Calculated properties

formula; symmetry; system; functional; remark; result
insertion reaction MoO₂Cl₂ + GeH₂ → MoO₂(GeH₂Cl)Cl in the gas phase; -; -; transition-state theory with Eckart tunneling on r2SCAN-D4//ωB97X-D3(BJ); "the same calculation in ωB97M-V missed its lab check on rates; in ωB97M-V at 300 °C it's limited by collisions, so only an upper bound; overstated, as the saddle lies below the reactants; may be far slower at low pressure"; "decadic logarithm of the reaction rate constant in cm³ per molecule per second at 100 °C in the high-pressure limit -9.5; decadic logarithm of the reaction rate constant in cm³ per molecule per second at 200 °C in the high-pressure limit -9.5; decadic logarithm of the reaction rate constant in cm³ per molecule per second at 300 °C in the high-pressure limit -9.4; decadic logarithm of the reaction rate constant in cm³ per molecule per second at 400 °C in the high-pressure limit -9.4"
the reaction SiClI3* → SiClI2* + I* on Mo/Si-terminated tetragonal MoSi2(110); -; -; RPBE//rev-vdW-DF2; not checked against measurements; reaction energy relative to isolated adsorbed species, without coadsorbate interactions -0.82 eV
reaction MoCp(CO)2(NO)* → MoCp(CO)(NO)* + CO* on Mo(111); -; -; harmonic transition-state theory on rev-vdW-DF2; "this method missed its lab check on barriers; an adsorbate's ring lies on the surface, and has nearly left its metal; it probably has a faster way to split"; "log10 of the rate constant of the forward reaction in s⁻¹ at 200 °C 11.9; log10 of the rate constant of the forward reaction in s⁻¹ at 300 °C 12.2; log10 of the rate constant of the forward reaction in s⁻¹ at 400 °C 12.3"
indium adatom on silver (100); -; -; transition-state theory on RPBE with r2SCAN+rVV10's prefactor; the same calculation in r2SCAN+rVV10 missed its lab check on barriers; "per-path rate constant for hopping in the lowest-barrier direction at 25 °C 4e+08 s⁻¹; per-path rate constant for hopping in the lowest-barrier direction at 100 °C 2.3e+09 s⁻¹; per-path rate constant for hopping in the lowest-barrier direction at 250 °C 1.6e+10 s⁻¹; per-path rate constant for hopping in the lowest-barrier direction at 400 °C 4.9e+10 s⁻¹"
reaction Al(C₂H₅)₃* + ZrF₄* → Al(C₂H₅)₃F* + ZrF₃* on D0₂₃-structured ZrAl₃(110) with Al termination; -; -; rev-vdW-DF2; this method puts whole depositions too far uphill; reaction energy relative to isolated adsorbed species, without coadsorbate interactions 0.77 eV
hexagonal lanthana; P3̄m1, No. 164; nickel dopant on a lanthanum site, charge -2, spin 1/2, about C1 symmetry, nucleus: La with 7 O at 2.37 to 2.75 Å, 4.63 Å from the atom with the most spin; HSE06 hybrid DFT; "hardly checked against measurements for such a metal; the isotropic part lacks core polarization"; "principal ¹³⁹La hyperfine coupling of smallest magnitude 11.3 MHz; middle eigenvalue of the ¹³⁹La hyperfine interaction tensor (ordered by absolute value) 11.4 MHz; ¹³⁹La A-tensor principal component (largest in magnitude) 17.0 MHz"
Zn₂SnO₄ (P₄₁₂₂) doped with Sb on 3.12% of the Zn sites (7.7×10²⁰ cm⁻³); -; neutral dopant in a periodic supercell, site coordinated by 4 O, undoped r2SCAN lattice parameters, site symmetry 2, without SOC; TASK on r2SCAN geometries; not checked against measurements; "Fermi-surface band velocity as a fraction of the undoped band's, corrected for folding by the dopant superlattice 0.91; unfolded spectral weight at the Fermi level 88 %; relative Sb weight in the band's Fermi-surface states 2.6 %; host band weight on the substitution site before doping (at the Fermi surface) 1.0 %"
low-density amorphous InGaZnO₄ (4.75 g/cm³); -; "O atom (of a hydroxyl; neighbours Zn at 1.98 Å (which has 4 O), Zn at 2.10 Å (3 O), In at 2.44 Å (5 O); H at 0.976 Å; 0.98 Å from the defect) at two interstitial H from a split H2 (charge 0; as one H on metal and a hydroxyl; the metals nearest to either H are In at 1.7 Å, Zn at 2.4 Å, Zn at 2.4 Å, In at 2.8 Å and Zn at 3.4 Å)"; r2SCAN meta-GGA; "such values missed their lab check; a learned potential made the glass; the structure isn't a minimum in HSE06"; "¹⁷O quadrupolar coupling constant C_Q -5.73 MHz; ηQ 0.35"
clean (0001) surface of β-Si₃N₄; -; "O atom (bonded to C; O-C 1.14 Å; one of 3 alike) of intact adsorbed Mo(CO)6, surface coverage 0.67 nm⁻²"; r2SCAN on r2SCAN+rVV10 geometries; "the surface is metastable, as it has a lower form; at best metastable, as a reacted form is lower"; "net Bader charge of the oxygen atom in the ground state -1.13 e; final-state Bader charge of O, including the core-hole charge -0.68 e; Bader electrons gained by the adsorbate upon core-hole creation (overestimates the charge transfer) 0.36; peak-to-peak variation of the initial-state oxygen 1s shift among like atoms 0.53 eV"
aqueous cleavage of the In-O bond of In(OH)2(H2O)-OZn(OH)(H2O)2 (a cluster model of an oxide of In, Ga, Zn or Sn, such as IGZO or ITO) by oxalic acid; -; 3 additional explicit H₂O, etchant at 1 mol L⁻¹, path starting with binding of the new group at the metal center; PBE0-D3(BJ)/SMD//B3LYP-D4; "this method missed its lab check; the metal has fewer neighbors than in many solids, so may react far more easily than its film; the metal may hold too few waters; ωB97M-V's barriers on metals are below measured ones; forms with a further bridge, which can be much lower, were left out"; "Gibbs free energy barrier at 25 °C (largest rise from the reactants or any preceding minimum) 43.5 kJ/mol; log10 of the Eyring rate constant per bond (s⁻¹) at 25 °C and 1 M etchant 5.2"
ordered Hf₀.₅Zr₀.₅O₂; Pc, No. 7; hydrogen–scandium complex (Hᵢ–Sc_Hf), polar orthorhombic phase, Hf and Zr in alternate (001) planes, charge +1, spin 1/2, about C1 symmetry, nucleus: O with 1 Sc at 2.15 Å, 1 Hf at 2.26 Å and 1 Zr at 2.28 Å, with the most spin; HSE06 hybrid DFT; -; p-projected spin magnetization within the atom's PAW sphere 0.658 electrons
Dy2O3; Ia-3; K on Dy's site, on the 8a site with 6 O neighbours at a mean 2.28 Å; DD-RSH-CAM; -; "r_min(K–O), charge state q = 0 2.49 Å; displacement of K from the lattice site in charge state 0 0.11 Å; r_min(K–O), charge state q = -1 2.51 Å; displacement of K from the lattice site in charge state -1 0.04 Å; r_min(K–O), charge state q = -2 2.55 Å; displacement of K from the lattice site in charge state -2 0.00 Å"
amorphous SiO2 with 4.1 OH per nm²; -; "reaction (O)2GaMe* + H2O → (O)2Ga(OH)* + CH4 (co-reactant's ligand exchange; following O-H* + GaMe3 → O-GaMe2* + CH4 and then O-H* + O-GaMe2* → (O)2GaMe* + CH4; the grafted Ga is bonded to two O of the surface), 1.45 nm² cell"; r2SCAN+rVV10; "one patch of a glass that a learned potential made; charges from the smooth valence density"; "transition-state Bader charge of the reacting gallium atom 1.87 e; transition-state Bader charge of the reacting carbon atom -0.46 e; transition-state Bader charge of the reacting oxygen atom -1.25 e; transition-state Bader charge of the reacting hydrogen atom 0.44 e"
XeF₂ on hydroxyl-covered wurtzite ZnO(0001), bridging OH density 5.6 nm⁻²; -; coverage 0.92 per nm², reacted: split into Xe (unbound) and 2 × F (on Zn), 2 Xe-F bonds opened; rev-vdW-DF2//r2SCAN+rVV10; "not checked against measurements; the slab has an unscreened polarization field; other products may be lower"; reactive adsorption energy from the gas (negative if exothermic) -2.60 eV
surface-chlorinated monoclinic HfO₂(1̄11), Cl coverage 2.3 terminal + 6.9 bridging per nm²; -; recoil ejection of O from the surface, O atom held by 3 O-Hf bonds to the surface, 2.20 Å below the outermost atom, recoil direction 50° from the outward normal with random open azimuth, 1.31 nm² cell, 0 K; RPBE on r2SCAN geometries; not checked against measurements; unrelaxed removal energy of neutral O (all atoms fixed) 8.32 eV
SiO₂-covered Si(001) (model #3); -; "O atom (bonded to 2 Si at 1.62 to 1.65 Å with an angle of 134°; 3.0 Å from the defect's centre; 1.3 Å into the amorphous SiO2 from the interface) at a Si dangling bond (backed by three Si, a centre of the Pb family) with B in place of the Si (charge 0; 1.2 Å into the Si from the interface) in a stack"; PBEsol ΔSCF on HSE06 geometries; "atoms' shifts narrowly missed their lab check; one small model of the interface"; "O 1s chemical shift from the average binding energy in the bulk-like region of the amorphous SiO₂ in the absence of the defect -0.89 eV; initial-state contribution to the O 1s core-level shift relative to the mean line position inside defect-free amorphous SiO₂ -0.06 eV; final-state contribution to the O 1s core-level shift relative to the mean line inside defect-free amorphous SiO₂ -0.83 eV"
an In vacancy near the interface of Al2O3 on As-terminated In0.5Ga0.5As(001); -; 2.3 Å into the In0.5Ga0.5As from interface 2, the lower As-terminated (001) face of In0.5Ga0.5As against Al2O3, at a site bonded to 4 As; HSE06 hybrid DFT; "one site in one model; the defect moves or rebonds away from this site"; "total spin magnetic moment (q = -1) 0.00 μ_B; shortest distance between As atoms on opposite sides of the vacancy, charge state -1 2.49 Å"
PH₂_ads on rhodium (100); -; -; r2SCAN+rVV10//rev-vdW-DF2; the same calculation in rev-vdW-DF2 missed its lab check; energy of formation from PH₃(g) and H₂(g) -2.43 eV
beta-Ga2O3; C2/m; Pt on Ga's site, charge 0, spin 1/2, on the Ga site with 6 O at a mean 2.00 Å, about C1 symmetry, nucleus: O with 3 Ga at 1.84 to 2.01 Å and 1 Pt at 2.29 Å, 2.29 Å from the atom with the most spin; HSE06 hybrid DFT; -; "principal component of A(¹⁷O) with the smallest absolute value -75.8 MHz; ¹⁷O principal hyperfine coupling constant (middle by magnitude) -76.0 MHz; largest-magnitude principal value of the ¹⁷O hyperfine tensor -141 MHz; core-polarisation term of the isotropic ¹⁷O HFCC 17.4 MHz"
acetylacetone (enol) adsorbed on AlN(10-10), with one OH on each top Al and one H on each top N; -; molecular adsorption, coverage 1.08 nm⁻²; r2SCAN+rVV10; the surface is metastable, as it has a lower form; "length of the shortest O-H···O H-bond, measured from the surface H atom to the acceptor 1.84 Å; largest change in O-H bond length on adsorption -0.018 Å"
cubic rocksalt (B1) GaN with zinc and tungsten substituting 37.5% and 12.5% of the cations, respectively; -; stress-free, Ga₂₄Zn₁₈W₆N₄₈ SQS supercell, one configuration; r2SCAN+rVV10; -; V per cation 20.57 Å³
nickel (Ni); Fm3̄m, No. 225; close-packed B-type step (triangular microfacet) on the (111) surface, vicinal model: unreconstructed (331), single-height steps, terrace width = 5.0 Å; RPBE on rescaled PBEsol geometries; such dipoles came out smaller than the few measured ones; dipole moment per step-edge period μ_step (positive for a work function decrease) 0.145 D
bulk SnF4; I4/mmm; etch reaction SnF4(s) + 4 CH3COOH(g) → Sn(CH3COO)4(g) + 4 HF(g); RPBE//r2SCAN+rVV10; only r2SCAN+rVV10 has a lab check's verdict; ΔE_overall per atom removed 0.59 eV
rutile stannic oxide; -; sulfur dopant on an oxygen site, overall spin moment 1 μB when the defect charge is +1, 0 μB when it is 0; HISS; "one charge is never the lowest (negative U); this method missed its lab check"; "(1+/0) charge transition level above the VBM 1.68 eV; (1+/0) charge transition level below the CBM 2.37 eV"